DFT results

Q: What does r²SCAN+rVV10 give for polar orthorhombic ZrO₂ (No. 29) with Al on 12.5% of cation sites, filling adjacent cation planes perpendicular to the b axis one after another, and compensating vacancies on 3.12% of O sites (cell and ions relaxed to zero stress, Zr₂₈Al₄O₆₂ cell, single-domain state, 1 along the long axis, 3 along P measured from the fluorite phase) (remark: not checked against measurements; the polar phase is strongly distorted)?
A: The elastic constant C44 is 52 GPa, the elastic constant C55 is 49 GPa and the elastic constant C66 is 77 GPa.

Q: What does r²SCAN+rVV10 give for vacancy-compensated Mg-doped Pca2₁ Hf₀.₅Zr₀.₅O₂, Mg on 3.12% of cation sites and vacancies on 1.56% of O sites (Zr₁₆Hf₁₅MgO₆₃ SQS (one configuration), (001) film, in-plane strain +2% biaxial, single domain, long axis labelled 1, polarization axis labelled 3 with its sense taken from the fluorite parent) (remark: not checked against measurements)?
A: The elastic constant C44 is 81 GPa, the elastic constant C55 is 67 GPa and the elastic constant C66 is 100 GPa.

Q: What does PBEsol give for polar orthorhombic (Pca21) HfO2 with Be on 3.12% of the cation sites and compensating vacancies on 1.56% of the O sites ((001) film at -2% biaxial strain, one quasi-random Hf31BeO63 cell, single domain, axis 1 the long one and 3 along the polarization as counted from fluorite) (remark: not checked against measurements)?
A: The elastic constant C44 is 87 GPa, the elastic constant C55 is 91 GPa and the elastic constant C66 is 136 GPa.

Task: estimate the r²SCAN result for vacancy-compensated Sr-doped Pca2₁ Hf₀.₅Zr₀.₅O₂, Sr on 9.38% of cation sites and vacancies on 4.69% of O sites (mechanically free, single Zr₁₅Hf₁₄Sr₃O₆₁ SQS, monodomain, long axis as 1, polarization as 3, sign of P taken from the fluorite reference) (remark: not checked against measurements).
Answer: elastic constant C44 71 GPa, elastic constant C55 55 GPa and elastic constant C66 84 GPa

Task: estimate the LDA result for Pca21-phase ZrO₂ doped with 12.5% La and 6.25% Ce (cation-site basis) and containing 3.12% compensating O vacancies (O-site basis) (mechanically free, single Zr₂₆La₄Ce₂O₆₂ SQS, monodomain, long axis as 1, polarization as 3, sign of P taken from the fluorite reference) (remark: not checked against measurements; the polar phase is strongly distorted).
Answer: elastic constant C44 68 GPa, elastic constant C55 62 GPa and elastic constant C66 81 GPa

Task: estimate the HSE06 result for Te-substituted Pca2₁ Hf₀.₅Zr₀.₅O₂, 6.25% of cation sites (mechanically free, single Hf₁₅Zr₁₅Te₂O₆₄ SQS, monodomain, long axis as 1, polarization as 3, sign of P taken from the fluorite reference) (remark: not checked against measurements).
Answer: elastic constant C44 93 GPa, elastic constant C55 86 GPa and elastic constant C66 119 GPa

Q: What does r²SCAN give for vacancy-compensated Ba-doped Pca2₁ Hf₀.₅Zr₀.₅O₂, Ba on 3.12% of cation sites and vacancies on 1.56% of O sites (Zr₁₆Hf₁₅BaO₆₃ SQS (one configuration), (001) film, in-plane strain -3% biaxial, single domain, long axis labelled 1, polarization axis labelled 3 with its sense taken from the fluorite parent) (remark: not checked against measurements)?
A: The elastic constant C44 is 94 GPa, the elastic constant C55 is 98 GPa and the elastic constant C66 is 141 GPa.

Task: estimate the HSE06 result for polar orthorhombic (Pca21) Hf0.5Zr0.5O2 with N on 1.56% of the anion sites and F on 1.56% of the anion sites (mechanically free, single Hf₁₆Zr₁₆O₆₂NF SQS, monodomain, long axis as 1, polarization as 3, sign of P taken from the fluorite reference) (remark: not checked against measurements).
Answer: elastic constant C44 93 GPa, elastic constant C55 87 GPa and elastic constant C66 127 GPa

Task: estimate the r²SCAN+rVV10 result for Ce-substituted Pca2₁ HfO₂, 6.25% of cation sites (Hf₃₀Ce₂O₆₄ SQS (one configuration), (111) film, in-plane strain +1% biaxial, single domain, long axis labelled 1, polarization axis labelled 3 with its sense taken from the fluorite parent) (remark: not checked against measurements).
Answer: elastic constant C44 92 GPa, elastic constant C55 85 GPa and elastic constant C66 126 GPa

Task: estimate the r²SCAN result for vacancy-compensated Ga-doped Pca2₁ ZrO₂, Ga on 6.25% of cation sites and vacancies on 1.56% of O sites (Zr₃₀Ga₂O₆₃ SQS (one configuration), (001) film, in-plane strain +2% biaxial, single domain, long axis labelled 1, polarization axis labelled 3 with its sense taken from the fluorite parent) (remark: not checked against measurements; the polar phase is strongly distorted).
Answer: elastic constant C44 67 GPa, elastic constant C55 27 GPa and elastic constant C66 67 GPa

Task: estimate the PBEsol result for polar orthorhombic (Pca21) Hf0.5Zr0.5O2 with Ca on 6.25% of the cation sites and compensating vacancies on 3.12% of the O sites ((111) film at 0% biaxial strain, one quasi-random Hf15Zr15Ca2O62 cell, single domain, axis 1 the long one and 3 along the polarization as counted from fluorite) (remark: not checked against measurements).
Answer: elastic constant C44 78 GPa, elastic constant C55 72 GPa and elastic constant C66 102 GPa

Task: estimate the r²SCAN+rVV10 result for La,Nb-codoped polar orthorhombic ZrO₂ (Pca2₁) with 6.25% La and 6.25% Nb on the cation sites (Zr₂₈La₂Nb₂O₆₄ SQS (one configuration), (001) film, in-plane strain -2% biaxial, single domain, long axis labelled 1, polarization axis labelled 3 with its sense taken from the fluorite parent) (remark: not checked against measurements).
Answer: elastic constant C44 84 GPa, elastic constant C55 90 GPa and elastic constant C66 133 GPa

Q: What does HSE06 give for Pca21-phase ZrO₂ doped with 6.25% Y and 6.25% Sc (cation-site basis) and containing 3.12% compensating O vacancies (O-site basis) (mechanically free, single Zr₂₈Y₂Sc₂O₆₂ SQS, monodomain, long axis as 1, polarization as 3, sign of P taken from the fluorite reference) (remark: not checked against measurements; a more distorted form of the stress-free polar phase is lower)?
A: The elastic constant C44 is 73 GPa, the elastic constant C55 is 61 GPa and the elastic constant C66 is 95 GPa.

Q: What does PBEsol give for nitrogen-doped polar orthorhombic Hf₀.₅Zr₀.₅O₂ (space group Pca2_1), N on 9.38% of anion sites, compensating V_O on 4.69% of O sites (mechanically free, single Hf₁₆Zr₁₆O₅₅N₆ SQS, monodomain, long axis as 1, polarization as 3, sign of P taken from the fluorite reference) (remark: not checked against measurements; a more distorted form of the stress-free polar phase is lower)?
A: The elastic constant C44 is 67 GPa, the elastic constant C55 is 67 GPa and the elastic constant C66 is 96 GPa.

Q: What does PBEsol give for vacancy-compensated Al-doped Pca2₁ HfO₂, Al on 6.25% of cation sites and vacancies on 1.56% of O sites (mechanically free, single Hf₃₀Al₂O₆₃ SQS, monodomain, long axis as 1, polarization as 3, sign of P taken from the fluorite reference) (remark: not checked against measurements)?
A: The elastic constant C44 is 70 GPa, the elastic constant C55 is 58 GPa and the elastic constant C66 is 102 GPa.

Task: estimate the r²SCAN result for vacancy-compensated Al-doped Pca2₁ HfO₂, Al on 6.25% of cation sites and vacancies on 1.56% of O sites (Hf₃₀Al₂O₆₃ SQS (one configuration), (001) film, in-plane strain +1% biaxial, single domain, long axis labelled 1, polarization axis labelled 3 with its sense taken from the fluorite parent) (remark: not checked against measurements).
Answer: elastic constant C44 79 GPa, elastic constant C55 50 GPa and elastic constant C66 92 GPa

Task: estimate the r²SCAN+rVV10 result for vacancy-compensated Fe-doped Pca2₁ HfO₂, Fe on 12.5% of cation sites and vacancies on 3.12% of O sites (mechanically free, single Hf₂₈Fe₄O₆₂ SQS, monodomain, long axis as 1, polarization as 3, sign of P taken from the fluorite reference) (remark: not checked against measurements).
Answer: elastic constant C44 78 GPa, elastic constant C55 65 GPa and elastic constant C66 94 GPa

Q: What does r²SCAN give for polar orthorhombic (Pca21) ZrO2 with La on 3.12% of the cation sites, Ga on 3.12% of the cation sites and compensating vacancies on 1.56% of the O sites (stress-free, one quasi-random Zr30LaGaO63 cell, single domain, axis 1 the long one and 3 along the polarization as counted from fluorite) (remark: not checked against measurements)?
A: The elastic constant C44 is 83 GPa, the elastic constant C55 is 78 GPa and the elastic constant C66 is 107 GPa.

Task: estimate the r²SCAN+rVV10 result for polar orthorhombic (Pca21) ZrO2 ((111) film at +2% biaxial strain, single domain, axis 1 the long one and 3 along the polarization as counted from fluorite) (remark: not checked against measurements).
Answer: elastic constant C44 81 GPa, elastic constant C55 70 GPa and elastic constant C66 108 GPa

Q: What does LDA give for polar orthorhombic (Pca21) Hf0.5Zr0.5O2 with Gd on 12.5% of the cation sites, Ge on 6.25% of the cation sites and compensating vacancies on 3.12% of the O sites (stress-free, one quasi-random Hf13Zr13Gd4Ge2O62 cell, single domain, axis 1 the long one and 3 along the polarization as counted from fluorite) (remark: not checked against measurements)?
A: The elastic constant C44 is 63 GPa, the elastic constant C55 is 46 GPa and the elastic constant C66 is 93 GPa.

Q: What does r²SCAN give for vacancy-compensated Sc-doped Pca2₁ HfO₂, Sc on 12.5% of cation sites and vacancies on 3.12% of O sites (mechanically free, single Hf₂₈Sc₄O₆₂ SQS, monodomain, long axis as 1, polarization as 3, sign of P taken from the fluorite reference) (remark: not checked against measurements)?
A: The elastic constant C44 is 81 GPa, the elastic constant C55 is 75 GPa and the elastic constant C66 is 111 GPa.

Task: estimate the r²SCAN+rVV10 result for Ce-substituted Pca2₁ ZrO₂, 6.25% of cation sites (Zr₃₀Ce₂O₆₄ SQS (one configuration), (111) film, in-plane strain +1% biaxial, single domain, long axis labelled 1, polarization axis labelled 3 with its sense taken from the fluorite parent) (remark: not checked against measurements).
Answer: elastic constant C44 82 GPa, elastic constant C55 76 GPa and elastic constant C66 111 GPa

Q: What does PBEsol give for vacancy-compensated Ga-doped Pca2₁ Hf₀.₅Zr₀.₅O₂, Ga on 12.5% of cation sites and vacancies on 3.12% of O sites (Hf₁₄Zr₁₄Ga₄O₆₂ SQS (one configuration), (111) film, in-plane strain 0% biaxial, single domain, long axis labelled 1, polarization axis labelled 3 with its sense taken from the fluorite parent) (remark: not checked against measurements)?
A: The elastic constant C44 is 67 GPa, the elastic constant C55 is 53 GPa and the elastic constant C66 is 82 GPa.

Task: estimate the r²SCAN result for vacancy-compensated Zn-doped Pca2₁ Hf₀.₅Zr₀.₅O₂, Zn on 9.38% of cation sites and vacancies on 4.69% of O sites (mechanically free, single Zr₁₅Hf₁₄Zn₃O₆₁ SQS, monodomain, long axis as 1, polarization as 3, sign of P taken from the fluorite reference) (remark: not checked against measurements; linear only in small strains).
Answer: elastic constant C44 67 GPa, elastic constant C55 66 GPa and elastic constant C66 81 GPa